First-principles data

Cu(111) (clean surface), reaction [C6H6N]* + Ru(EtCp)(dmpd) → dmpd* + [C6H6N]Ru(EtCp) (Ru(EtCp)(dmpd) = (2,4-dimethylpentadienyl)(ethylcyclopentadienyl)ruthenium) at a full inhibitor layer of aniline (bound by aniline → C6H6N* + ½ H2; 5.4 per nm²), 1.48 nm² periodic slab, gas held at 10 Pa by transition-state theory on optB88-vdW//r2SCAN+rVV10 (remark: not checked against measurements; a surface atom is drawn up, over an unknown barrier; from a constrained structure, not a true saddle; the final products' energy is unknown; with estimated vibrations) → log10(net TOF / s⁻¹) at 150 °C, without competing reactions -35.2, log10(net TOF / s⁻¹) at 250 °C, without competing reactions -28.7, log10(net TOF / s⁻¹) at 350 °C, without competing reactions -24.3
pristine TiN(100), reaction MoO2Cl2 → MoO2Cl* + Cl* at a full inhibitor layer of 1,2-ethanedithiol (bound by ethanedithiol → C2H5S2* + ½ H2; 3.4 per nm²), less one molecule per cell,, 1.78 nm² periodic slab, gas held at 10 Pa by transition-state theory on rev-vdW-DF2//r2SCAN+rVV10 (remark: not checked against measurements; an unconfirmed saddle; the reference layer relaxed to a lower form; with estimated vibrations) → Arrhenius activation energy of the surface reaction starting from the adsorbed state at 400 °C 0.78 eV, log10(k/s⁻¹) from the adsorbed state at 400 °C 7.4, log10 of the site-normalised forward rate (s⁻¹) at 400 °C, reverse step neglected 4.2
native oxide of molybdenum, modeled as amorphous MoO3 with 4.1 OH per nm², reaction MoCl5 → MoCl4* + Cl* at a full inhibitor layer of bis(dimethylamino)dimethylsilane (bound by SiMe2(NMe2)2 + H* → SiC4H12N* + C2H7N; 2.0 per nm²), less one molecule per cell,, 1.46 nm² periodic slab, gas held at 10 Pa by transition-state theory on optB88-vdW//r2SCAN+rVV10 (remark: not checked against measurements; one patch of a glass that a learned potential made; the reference layer relaxed to a lower form; the top may be a constrained point on the way into the layer; with estimated vibrations) → log10(k/s⁻¹) from the adsorbed state at 400 °C 6.6
hydroxylated hexagonal La2O3(0001), with 10.0 OH per nm², tricarbonyl(2,3-dimethylbutadiene)ruthenium adsorbed, 1.20 nm² cell by ωB97M-V//r2SCAN+rVV10 (remark: not checked against measurements; the slab has a lower form; the surface has many forms, and lower ones may exist) → molecular E_ads, negative for exothermic adsorption -0.86 eV
Ru(0001) (clean surface), bis(ethylcyclopentadienyl)ruthenium adsorbed on a full inhibitor layer of (diethylamino)trimethylsilane (bound by SiMe3(NEt2) → SiC7H18N* + ½ H2; 1.9 per nm²), less one molecule per cell,, surface cell area 1.57 nm² by transition-state theory on rev-vdW-DF2//r2SCAN+rVV10 (remark: not checked against measurements; the inhibitors move aside, over an unknown barrier; with estimated vibrations) → Arrhenius desorption activation energy of the intact molecule at 250 °C 2.36 eV, log10 of the molecular desorption rate constant in s⁻¹ at 150 °C -9.7, log10 of the molecular desorption rate constant in s⁻¹ at 250 °C -4.3, log10 of the molecular desorption rate constant in s⁻¹ at 350 °C -0.7
W(110) (clean surface), reaction [C6H6N]* + WOCl4 → Cl* + [C6H6N]WOCl3* at a full inhibitor layer of aniline (bound by aniline → C6H6N* + ½ H2; 2.7 per nm²), 1.48 nm² periodic slab, gas held at 10 Pa by transition-state theory on rev-vdW-DF2//r2SCAN+rVV10 (remark: not checked against measurements; each molecule is taken to wait as the bound ion; the adsorbed precursor is ionized, so this holds only at about one per cell; the product can fall back, so it assumes a further step that takes 1 s; with estimated vibrations) → log10(net TOF / s⁻¹) at 250 °C, without competing reactions -4.6, log10(net TOF / s⁻¹) at 400 °C, without competing reactions -5.3, log10(net TOF / s⁻¹) at 550 °C, without competing reactions -6.8
amorphous SiO2 with 4.1 OH per nm², MoO2Cl2 adsorbed on a full inhibitor layer of (dimethylamino)dimethyl(3,3,3-trifluoropropyl)silane (bound by SiMe2(C2H4CF3)(NMe2) + H* → SiC5H10F3* + C2H7N; 2.1 per nm²), 1.45 nm² cell by ωB97M-V//r2SCAN+rVV10 (remark: not checked against measurements; one patch of a glass that a learned potential made; the slab has a lower form) → molecular E_ads, negative for exothermic adsorption -0.54 eV
a-HfO2 with an OH site density of 6.7 sites/nm², reaction O-H* + SiMe2(C2H4CF3)(NMe2) → O-SiMe2(C2H4CF3)* + HNMe2 (SiMe2(C2H4CF3)(NMe2) = (dimethylamino)dimethyl(3,3,3-trifluoropropyl)silane), surface cell area 1.19 nm² by r2SCAN+rVV10 (remark: one patch of a glass that a learned potential made) → Bader net atomic charge of the reacting O at the saddle point -1.38 e, Bader net atomic charge of the reacting H at the saddle point 0.48 e, Bader net atomic charge of the reacting Si at the saddle point 2.97 e, Bader net atomic charge of the reacting N at the saddle point -1.32 e
β-Si3N4(0001) surface terminated with 6.0 Si-H and 6.0 NH groups per nm², reaction Ru(dmbd)(CO)3 → Ru(dmbd)(CO)2* + CO (Ru(dmbd)(CO)3 = tricarbonyl(2,3-dimethylbutadiene)ruthenium), surface cell area 1.50 nm² by r2SCAN+rVV10 (remark: not checked against measurements) → reaction energy with the products still adsorbed, referenced to the separated reactants 1.35 eV, ΔE_rxn (separated reactants → separated products) 1.51 eV, product desorption energy 0.16 eV
hydroxylated rutile SnO2(110), with 4.7 terminal OH and 4.7 bridging OH per nm², HfCl4 adsorbed, 1.29 nm² cell by transition-state theory on ωB97M-V//r2SCAN+rVV10 (remark: not checked against measurements; sensitive to the slab's thickness) → Arrhenius desorption activation energy of the intact molecule at 250 °C 2.06 eV, log10 of the molecular desorption rate constant in s⁻¹ at 150 °C -7.8, log10 of the molecular desorption rate constant in s⁻¹ at 250 °C -3.1, log10 of the molecular desorption rate constant in s⁻¹ at 350 °C 0.1, log10 of the molecular desorption rate constant in s⁻¹ at 450 °C 2.3
hydroxylated monoclinic ZrO2(-111), with 4.5 bridging OH per nm², carrying the product of O-H* + Ru(EtCp)(dmpd) → O-Ru(EtCp)* + Hdmpd, H2 adsorbed, 1.33 nm² periodic slab, gas held at 10 Pa by transition-state theory on rev-vdW-DF2//r2SCAN+rVV10 (remark: not checked against measurements; includes a rearrangement of the surface) → log₁₀ of the equilibrium fractional surface coverage of the undissociated molecule at 250 °C, reactions excluded -10.0
Si(100)-(2×1):H with one H per dimer atom, H2 adsorbed on a full inhibitor layer of butylphosphonic acid (bound by BuPO3H2 + H* → PC4H10O3* + H2; 5.1 per nm²), surface cell area 1.18 nm² by transition-state theory on rev-vdW-DF2//r2SCAN+rVV10 (remark: r2SCAN+rVV10 missed its lab check on layers' densities and losses) → log10 of the molecular desorption rate constant in s⁻¹ at 150 °C 12.4, log10 of the molecular desorption rate constant in s⁻¹ at 250 °C 12.3, log10 of the molecular desorption rate constant in s⁻¹ at 350 °C 12.2, log10 of the molecular desorption rate constant in s⁻¹ at 450 °C 12.2
2×1 reconstruction of the Si0.5Ge0.5 (100) surface terminated with one hydrogen per dimerized atom, reaction PH2(tBu) → PH(tBu)* + H* (PH2(tBu) = (tert-butyl)phosphine), surface cell area 1.22 nm² by ωB97M-V//r2SCAN+rVV10 (remark: r2SCAN+rVV10 missed its lab check on barriers; one random arrangement of the alloy) → ΔE‡ (from the adsorbed state) 1.20 eV, energy of the transition state with respect to the separated reactants 0.73 eV
OH-terminated wz-CoO(0001), 5.7 bridge-bonded OH per nm², a model for cobalt's native oxide, reaction Mo(NtBu)2(NMe2)2 → Mo(NtBu)2(NMe2)* + NMe2* (Mo(NtBu)2(NMe2)2 = bis(tert-butylimido)bis(dimethylamido)molybdenum), 1.40 nm² periodic slab, gas held at 10 Pa by transition-state theory on HSE06-D3(BJ)//r2SCAN+rVV10 (remark: r2SCAN+rVV10 missed its lab check on sticking probabilities; a lower path may exist; with estimated vibrations) → log10(k/s⁻¹) from the adsorbed state at 250 °C 3.6
amorphous Al2O3 with 7.2 OH per nm², reaction O-H* + MoO2(acac)2 → O-MoO2(acac)* + Hacac (MoO2(acac)2 = bis(acetylacetonato)dioxomolybdenum) at a full inhibitor layer of (dimethylamino)trimethylsilane (bound by SiMe3(NMe2) + H* → SiC3H9* + C2H7N; 2.7 per nm²), 1.11 nm² cell, gas at 10 Pa by transition-state theory on HSE06-D3(BJ)//r2SCAN+rVV10 (remark: not checked against measurements; from a constrained structure, not a true saddle; one patch of a glass that a learned potential made; the slab has a lower form; the true top may be higher; with estimated vibrations) → log10(net TOF / s⁻¹) at 150 °C, without competing reactions -13.0, log10(net TOF / s⁻¹) at 250 °C, without competing reactions -11.4, log10(net TOF / s⁻¹) at 350 °C, without competing reactions -10.2
Mo(110) (clean surface), reaction MoO2Cl2 → MoO2Cl* + Cl* at a full inhibitor layer of benzenethiol (bound by PhSH → C6H5S* + ½ H2; 2.0 per nm²), less one molecule per cell,, 1.54 nm² periodic slab, gas held at 10 Pa by transition-state theory on r2SCAN+rVV10 (remark: not checked against measurements; an upper limit; with estimated vibrations) → log10(net TOF / s⁻¹) at 250 °C, without competing reactions 4.2, log10(net TOF / s⁻¹) at 400 °C, without competing reactions 4.2, log10(net TOF / s⁻¹) at 550 °C, without competing reactions 4.1
Rh(111) (clean surface), reaction Hf(NMe2)4 → C8H23HfN4* + H* (by C-H scission; Hf(NMe2)4 = tetrakis(dimethylamido)hafnium), surface cell area 0.99 nm² by rev-vdW-DF2//r2SCAN+rVV10 (remark: r2SCAN+rVV10 missed its lab check on barriers; crowded by its periodic images; its electronic state is in doubt; r2SCAN+rVV10's magnetism here may be an artefact) → ΔE‡ (from the adsorbed state) 0.43 eV, energy of the transition state with respect to the separated reactants -2.85 eV
bare Pt(111), reaction C5H4N* + H2 → pyridine + H* at a full inhibitor layer of pyridine (bound by pyridine → C5H4N* + ½ H2; 4.2 per nm²), 1.67 nm² cell, gas at 10 Pa by transition-state theory on r2SCAN+rVV10 (remark: this method missed its lab check on layers' densities and losses; the loss may only thin the layer) → log10(net TOF / s⁻¹) at 150 °C, without competing reactions -2.0, log10(net TOF / s⁻¹) at 250 °C, without competing reactions -0.5, log10(net TOF / s⁻¹) at 350 °C, without competing reactions 0.2, log10(net TOF / s⁻¹) at 450 °C, without competing reactions 0.7
OH-terminated a-WO3 (4.1 OH/nm²) as a model for tungsten native oxide, reaction Ru(chd)(CO)3 → Ru(chd)(CO)2* + CO (Ru(chd)(CO)3 = tricarbonyl(1,3-cyclohexadiene)ruthenium), 1.46 nm² periodic slab, gas held at 10 Pa by transition-state theory on rev-vdW-DF2//r2SCAN+rVV10 (remark: this method missed its lab check on sticking probabilities; a lower path may exist; one patch of a glass that a learned potential made) → log10(net TOF / s⁻¹) at 150 °C, without competing reactions -13.0, log10(net TOF / s⁻¹) at 250 °C, without competing reactions -10.5, log10(net TOF / s⁻¹) at 350 °C, without competing reactions -8.8, log10(net TOF / s⁻¹) at 450 °C, without competing reactions -7.5
bare cubic-phase TaN(100) with a distortion, reaction hexyne → C6H9* + H* (by C-H scission, with the H going to the surface's N; hexyne = 3-hexyne), surface cell area 1.54 nm² by r2SCAN+rVV10 (remark: this method missed its lab check on barriers; a structure isn't fully relaxed; the ideal slab's distortion is peculiar to this cell) → ΔE‡ (from the adsorbed state) 1.42 eV, energy of the transition state with respect to the separated reactants -1.04 eV